- Hf2Rh4Pd2B [I4/mmm]: r²SCAN plasma frequency 3.10 eV, rms Fermi velocity 3.06 ×10⁵ m/s, resistivity times mean free path 18.9 ×10⁻¹⁶ Ω m², lowest plasma frequency 2.86 eV, highest plasma frequency 3.21 eV, resistivity times mean free path along best axis 16.9 ×10⁻¹⁶ Ω m²
- Mg3PdAu4 [P4/mmm]: r²SCAN plasma frequency 7.00 eV, rms Fermi velocity 10.3 ×10⁵ m/s, resistivity times mean free path 10.8 ×10⁻¹⁶ Ω m², lowest plasma frequency 6.33 eV, highest plasma frequency 7.31 eV, resistivity times mean free path along best axis 10.1 ×10⁻¹⁶ Ω m²
- Pt9In2Sn [P4/mmm]: r²SCAN plasma frequency 3.40 eV, rms Fermi velocity 3.28 ×10⁵ m/s, resistivity times mean free path 15.2 ×10⁻¹⁶ Ω m², lowest plasma frequency 3.16 eV, highest plasma frequency 3.51 eV, resistivity times mean free path along best axis 14.3 ×10⁻¹⁶ Ω m²
- Y4Ta2Si3C3 [C2/c]: r²SCAN plasma frequency 2.58 eV, rms Fermi velocity 3.46 ×10⁵ m/s, resistivity times mean free path 26.9 ×10⁻¹⁶ Ω m², lowest plasma frequency 1.38 eV, highest plasma frequency 3.19 eV, resistivity times mean free path along best axis 18.1 ×10⁻¹⁶ Ω m²
- Nb2Fe3Ni [P63/mmc]: r²SCAN plasma frequency 1.97 eV, rms Fermi velocity 1.44 ×10⁵ m/s, resistivity times mean free path 20.5 ×10⁻¹⁶ Ω m², lowest plasma frequency 1.21 eV, highest plasma frequency 2.26 eV, resistivity times mean free path along best axis 16.3 ×10⁻¹⁶ Ω m²
- Hf2TiNi2Pd2As4 [Pm]: r²SCAN plasma frequency 0.90 eV, rms Fermi velocity 2.21 ×10⁵ m/s, resistivity times mean free path 146 ×10⁻¹⁶ Ω m², lowest plasma frequency 0.67 eV, highest plasma frequency 1.07 eV, resistivity times mean free path along best axis 103 ×10⁻¹⁶ Ω m²
- TiMnPd2 [I4/mmm]: r²SCAN plasma frequency 1.97 eV, rms Fermi velocity 2.51 ×10⁵ m/s, resistivity times mean free path 34.8 ×10⁻¹⁶ Ω m², lowest plasma frequency 1.79 eV, highest plasma frequency 2.05 eV, resistivity times mean free path along best axis 32.8 ×10⁻¹⁶ Ω m²
- LaMgCu5 [Pnma]: r²SCAN plasma frequency 3.33 eV, rms Fermi velocity 4.22 ×10⁵ m/s, resistivity times mean free path 20.1 ×10⁻¹⁶ Ω m², lowest plasma frequency 2.91 eV, highest plasma frequency 3.61 eV, resistivity times mean free path along best axis 17.9 ×10⁻¹⁶ Ω m²
- La2Rh3Bi2 [I213]: r²SCAN plasma frequency 1.45 eV, rms Fermi velocity 2.21 ×10⁵ m/s, resistivity times mean free path 58.8 ×10⁻¹⁶ Ω m²
- Sc2IrAl8 [P4/mmm]: r²SCAN plasma frequency 4.50 eV, rms Fermi velocity 6.63 ×10⁵ m/s, resistivity times mean free path 17.8 ×10⁻¹⁶ Ω m², lowest plasma frequency 3.36 eV, highest plasma frequency 4.97 eV, resistivity times mean free path along best axis 15.3 ×10⁻¹⁶ Ω m²
- Ca2Ni6GeC [R-3m]: r²SCAN plasma frequency 2.66 eV, rms Fermi velocity 3.11 ×10⁵ m/s, resistivity times mean free path 23.3 ×10⁻¹⁶ Ω m², lowest plasma frequency 2.57 eV, highest plasma frequency 2.82 eV, resistivity times mean free path along best axis 20.7 ×10⁻¹⁶ Ω m²
- AuSn5Se4 [I4/mmm]: r²SCAN+rVV10 plasma frequency 4.31 eV, rms Fermi velocity 9.30 ×10⁵ m/s, resistivity times mean free path 26.2 ×10⁻¹⁶ Ω m², lowest plasma frequency 4.12 eV, highest plasma frequency 4.65 eV, resistivity times mean free path along best axis 20.0 ×10⁻¹⁶ Ω m²
- Ba8Pd3Cu [R-3m]: r²SCAN+rVV10 plasma frequency 2.23 eV, rms Fermi velocity 3.79 ×10⁵ m/s, resistivity times mean free path 40.3 ×10⁻¹⁶ Ω m², lowest plasma frequency 2.18 eV, highest plasma frequency 2.26 eV, resistivity times mean free path along best axis 39.3 ×10⁻¹⁶ Ω m²
- Sc3TeSe [P21/m]: r²SCAN plasma frequency 1.46 eV, rms Fermi velocity 1.76 ×10⁵ m/s, resistivity times mean free path 43.8 ×10⁻¹⁶ Ω m², lowest plasma frequency 1.08 eV, highest plasma frequency 1.69 eV, resistivity times mean free path along best axis 33.8 ×10⁻¹⁶ Ω m²
- ordered Ba0.5Sr0.5Pd [Amm2]: r²SCAN plasma frequency 1.47 eV, rms Fermi velocity 4.30 ×10⁵ m/s, resistivity times mean free path 108 ×10⁻¹⁶ Ω m², lowest plasma frequency 1.04 eV, highest plasma frequency 1.96 eV, resistivity times mean free path along best axis 61.7 ×10⁻¹⁶ Ω m²
- Sr2MgAu2 [P4/mbm]: r²SCAN plasma frequency 4.30 eV, rms Fermi velocity 6.16 ×10⁵ m/s, resistivity times mean free path 17.7 ×10⁻¹⁶ Ω m², lowest plasma frequency 3.64 eV, highest plasma frequency 4.59 eV, resistivity times mean free path along best axis 16.1 ×10⁻¹⁶ Ω m²
- SrLaAg3 [Cmcm]: r²SCAN plasma frequency 2.84 eV, rms Fermi velocity 3.97 ×10⁵ m/s, resistivity times mean free path 27.4 ×10⁻¹⁶ Ω m², lowest plasma frequency 2.22 eV, highest plasma frequency 3.47 eV, resistivity times mean free path along best axis 19.7 ×10⁻¹⁶ Ω m²
- Fe6GaAl5 [Cmmm]: r²SCAN plasma frequency 1.98 eV, rms Fermi velocity 2.98 ×10⁵ m/s, resistivity times mean free path 41.6 ×10⁻¹⁶ Ω m², lowest plasma frequency 1.86 eV, highest plasma frequency 2.06 eV, resistivity times mean free path along best axis 38.0 ×10⁻¹⁶ Ω m²
- Ti6CrRh5 [Cmmm]: r²SCAN plasma frequency 3.94 eV, rms Fermi velocity 3.10 ×10⁵ m/s, resistivity times mean free path 10.7 ×10⁻¹⁶ Ω m², lowest plasma frequency 3.31 eV, highest plasma frequency 4.88 eV, resistivity times mean free path along best axis 7.30 ×10⁻¹⁶ Ω m²
- LaCoNi [P-6m2]: r²SCAN plasma frequency 1.45 eV, rms Fermi velocity 3.62 ×10⁵ m/s, resistivity times mean free path 89.3 ×10⁻¹⁶ Ω m², lowest plasma frequency 1.17 eV, highest plasma frequency 1.58 eV, resistivity times mean free path along best axis 78.1 ×10⁻¹⁶ Ω m²
- RhPt3 [Pm-3m]: r²SCAN plasma frequency 7.61 eV, rms Fermi velocity 4.90 ×10⁵ m/s, resistivity times mean free path 4.81 ×10⁻¹⁶ Ω m², spin polarisation of current -7 %
- Ag2Cl6F [C2/c]: r²SCAN+rVV10 plasma frequency 0.98 eV, rms Fermi velocity 1.30 ×10⁵ m/s, resistivity times mean free path 73.7 ×10⁻¹⁶ Ω m², lowest plasma frequency 0.50 eV, highest plasma frequency 1.52 eV, resistivity times mean free path along best axis 33.1 ×10⁻¹⁶ Ω m²
- CaCuBi [P63/mmc]: r²SCAN+rVV10 plasma frequency 0.71 eV, rms Fermi velocity 3.79 ×10⁵ m/s, resistivity times mean free path 440 ×10⁻¹⁶ Ω m², lowest plasma frequency 0.34 eV, highest plasma frequency 0.84 eV, resistivity times mean free path along best axis 332 ×10⁻¹⁶ Ω m²
- TiNbIn [P63/mmc]: r²SCAN plasma frequency 3.04 eV, rms Fermi velocity 3.69 ×10⁵ m/s, resistivity times mean free path 21.0 ×10⁻¹⁶ Ω m², lowest plasma frequency 2.65 eV, highest plasma frequency 3.69 eV, resistivity times mean free path along best axis 13.9 ×10⁻¹⁶ Ω m²